Y3Al in Cmcm, face: (0 1 0), element: Al; DFT (r2SCAN); (010) surface energy (lowest-energy termination): 0.94 J/m^2
Fe4AlB6 in Cmmm, #65, face: (0 1 0), element: Al; DFT (r2SCAN); (010) surface energy (lowest-energy termination): 1.70 J/m^2; work function of the most stable (010) termination: 5.17 eV; proportion of aluminum on the (010) face viewed from above: 0.00 %